PET-OMat-S (machine-learned potential) predicts that a (001)-oriented intermetallic Au6CuAl2 surface (Fmmm) (12.4 Å thick film) has a surface energy of 0.89 J/m². PET-OMat-S (machine-learned potential) gives a (100)-oriented intermetallic V5GaAl2 surface (I4/mmm) (3.7 Å thick film) a surface energy of 1.80 J/m². DFT-PBEsol predicts that a (110)-oriented intermetallic Pt4Pd4Zn surface (I4/mmm) (11.6 Å thick film) has a surface energy of 1.95 J/m². r2SCAN+rVV10 gives a (111)-oriented intermetallic La2NiGa6 surface (Fm-3m) (15.3 Å thick film) a surface energy of 1.36 J/m². r2SCAN+rVV10 gives a (010)-oriented double perovskite In2MnNiO6 surface (8.0 Å thick film) a surface energy of 1.81 J/m². DFT-PBEsol gives a (110)-oriented intermetallic TaMo8 surface (I4/mmm) (6.7 Å thick film) a surface energy of 3.24 J/m². r2SCAN+rVV10 gives a (010)-oriented Sc6AsS5 surface (C2/m) (11.0 Å thick film) (remark: doubtful: it includes the strain energy of another functional's geometry) a surface energy of 1.29 J/m². DFT-HSE06 gives the (110) surface of Sc2NiIn (P4/mmm) (9.0 Å film) (remark: doubtful: it includes the strain energy of another functional's geometry) a surface energy of 1.16 J/m². HSEsol predicts that a (110)-oriented intermetallic Mg5Hf3 surface (P4/mmm) (4.4 Å thick film) (remark: doubtful: it includes the strain energy of another functional's geometry) has a surface energy of 1.21 J/m². DFT-PBEsol predicts that a (100)-oriented intermetallic YZn2Ga2 surface (I4/mmm) (10.1 Å thick film) (remark: doubtful: the cells may differ in a second way, such as a distortion that only some of them made, so their differences needn't come from the stated change) has a surface energy of 1.22 J/m². DFT-r2SCAN predicts that the (11-20) surface of LiVSe2 (R3m) (10.1 Å film) has a surface energy of 0.72 J/m². PET-OMAD-S (machine-learned potential) gives a (010)-oriented In2AlBSb4 surface (Cm) (10.7 Å thick film) a surface energy of 0.35 J/m². DFT-PBEsol gives a (101)-oriented intermetallic Nb5Mo4 surface (I4/mmm) (12.1 Å thick film) a surface energy of 3.12 J/m². WC gives a (11-20)-oriented intermetallic BaIr surface (P6_3/mmc) (5.3 Å thick film) (remark: doubtful: it includes the strain energy of another functional's geometry) a surface energy of 0.63 J/m². DFT-HSE06 gives a (110)-oriented intermetallic TiNbMoAl surface (P4mm) (6.9 Å thick film) (remark: doubtful: it includes the strain energy of another functional's geometry) a surface energy of 2.44 J/m². DFT-r2SCAN gives a (100)-oriented surface of MgNiP (magnesium nickel phosphide) (P4/nmm) (5.6 Å thick film) a surface energy of 1.20 J/m². PET-MAD-S 1.6 (machine-learned potential) predicts that a (001)-oriented surface of Rb2CdF4 (rubidium cadmium fluoride) (I4/mmm) (20.7 Å thick film) has a surface energy of 0.26 J/m². DFT-PBEsol gives a (100)-oriented intermetallic Ta4FeCo surface (I422) (6.0 Å thick film) a surface energy of 3.19 J/m². HISS gives a (001)-oriented intermetallic Ta8Au surface (I4/mmm) (5.1 Å thick film) (remark: doubtful: it includes the strain energy of another functional's geometry) a surface energy of 3.12 J/m². PET-OMat-S (machine-learned potential) predicts that a (001)-oriented intermetallic Mg2YGa4 surface (C2/c) (11.5 Å thick film) has a surface energy of 0.81 J/m². MACE-MPA-0 (machine-learned potential) gives the (100) surface of HfNb2Mo8 (C2/m) (7.8 Å film) a surface energy of 2.89 J/m². vdW-DF-cx gives a (100)-oriented intermetallic Rh2In2Sn surface (P4/mbm) (10.6 Å thick film) (remark: doubtful: it includes the strain energy of another functional's geometry) a surface energy of 1.47 J/m². DFT-PBEsol predicts that a (110)-oriented intermetallic Hf2VZn surface (P4/mmm) (6.9 Å thick film) (remark: doubtful) has a surface energy of 2.02 J/m². DFT-HSE06 gives a (001)-oriented intermetallic ScPdGa surface (Pnma) (3.7 Å thick film) (remark: doubtful: it includes the strain energy of another functional's geometry) a surface energy of 1.75 J/m². rSCAN gives a (001)-oriented surface of KHgSe (potassium mercury selenide) (C2/m) (7.2 Å thick film) (remark: doubtful: it includes the strain energy of another functional's geometry) a surface energy of 0.16 J/m². DFT-HSE06 gives the (100) surface of Y2Al3Si2 (C2/m) (19.8 Å film) (remark: doubtful: it includes the strain energy of another functional's geometry) a surface energy of 1.34 J/m². DFT-PBEsol gives the (11-20) surface of delta-Al3Ni2 (P-3m1) (4.0 Å film) a surface energy of 1.89 J/m². HSEsol predicts that a (11-20)-oriented C40 tantalum disilicide surface (P6_422) (3.2 Å thick film) (remark: doubtful: it includes the strain energy of another functional's geometry) has a surface energy of 2.40 J/m². r2SCAN+SOC gives a (010)-oriented intermetallic Au3Cu2In surface (Cmmm) (12.9 Å thick film) (remark: doubtful: it includes the strain energy of another functional's geometry) a surface energy of 0.85 J/m². PET-OMAD-S (machine-learned potential) gives a (10-10)-oriented intermetallic Mg3Y3AuCu2 surface (P-62m) (12.8 Å thick film) a surface energy of 1.09 J/m². PET-OMat-S (machine-learned potential) predicts that the (100) surface of CaNiPN (P4/nmm) (5.4 Å film) has a surface energy of 1.20 J/m². DFT (LDA) predicts that a (100)-oriented surface of FePdP (iron palladium phosphide) (P4/nmm) (10.8 Å thick film) (remark: doubtful: it includes the strain energy of another functional's geometry) has a surface energy of 2.30 J/m².